First-principles data

| compound | symmetry | theory | intrinsic resistivity at 300 K [μΩ·cm] |
|---|---|---|---|
| HfZr2MoN4 | P-6m2 | PBEsol | 129 |
| VNiGa2 | P4/mmm, no. 123 | PBEsol | 33 |
| BaLuPd2P2 | P-3m1, no. 164 | PBEsol | 22 |
| IrRh2Pt | I4/mmm, no. 139 | PBEsol | 7 |